Calculated properties

orthorhombic Ti4PN2 (Cmcm) was studied in r2SCAN, where its imaginary part of the interband dielectric function at 3 eV equals 12 and its imaginary part of the interband dielectric function at 5 eV equals 9.2.